Calculated properties

At the PET-OMat-S+D3(BJ) (machine-learned potential) level, trigonal hafnium tin selenide (Hf2SnSe6) in P-31m shows a c44 of 13.97 GPa and an isotropic Poisson ratio (VRH) of 0.260.
At the PET-OMAD-S (machine-learned potential) level, tetragonal Cd3 Hg2 S3 Te2 in I-4m2 shows a c44 of 11.80 GPa, an isotropic Poisson ratio (VRH) of 0.390, a v_L (polycrystal) of 3.232 km/s, an aggregate shear-wave velocity V_S of 1.374 km/s and a Debye temperature from elastic constants of 151.4 K.
At the PET-OMAD-S (machine-learned potential) level, tetragonal strontium cadmium indium germanide (SrCd2InGe) in I4mm shows a c44 of 26.52 GPa, an isotropic Poisson ratio (VRH) of 0.285, a v_L (polycrystal) of 3.437 km/s, an aggregate shear-wave velocity V_S of 1.883 km/s and a Debye temperature from elastic constants of 214.7 K.
At the HSE06 level, Cu3Si in Fm-3m shows a c44 of 91.68 GPa and an isotropic Poisson ratio (VRH) of 0.392.